First-principles data

Formula & Symmetry & Functional & Total magnetic moment per atom [μB per atom] \\
\hline
Ni2Ga2Al & P-3m1 & r2SCAN & 0.0 \\